First-principles data

CaSc3Rh8Ga4 in Pm-3m, (100) surface; r²SCAN; specific surface energy: 1.9 J m-2
CoTaTe4 in Pmn21, no. 31; r2SCAN+rVV10; bulk modulus K: 37 GPa